Simulation summary

1. clean (100)-oriented TiN surface, reaction MoO2Cl2 → MoO2Cl* + Cl* at a full inhibitor layer of benzaldehyde (bound by benzaldehyde → benzaldehyde*; 2.2 per nm²), less one molecule per cell,, 1.78 nm² supercell, gas pressure 10 Pa: transition-state theory on rev-vdW-DF2//r2SCAN+rVV10 (remark: not checked against measurements; with estimated vibrations) Arrhenius activation energy of the reaction from the adsorbed state (400 °C) 1.07 eV, log10 of the rate constant of the reaction from the adsorbed state in s⁻¹ (400 °C) 5.2, log10 of the reverse rate constant in s⁻¹ (400 °C) 10.9, log10 of the forward rate per site in s⁻¹, ignoring the reverse reaction (400 °C) 4.1
2. clean ruthenium (10-10) surface, reaction MoCl5 → MoCl4* + Cl*, 0.92 nm² supercell, gas pressure 10 Pa: transition-state theory on r2SCAN+rVV10 (remark: this method missed its lab check on sticking probabilities; r2SCAN+rVV10's magnetism here may be an artefact) log10 of the net rate per site in s⁻¹, ignoring competing reactions (150 °C) 4.2, log10 of the net rate per site in s⁻¹, ignoring competing reactions (250 °C) 4.1, log10 of the net rate per site in s⁻¹, ignoring competing reactions (350 °C) 4.1, log10 of the net rate per site in s⁻¹, ignoring competing reactions (450 °C) 4.1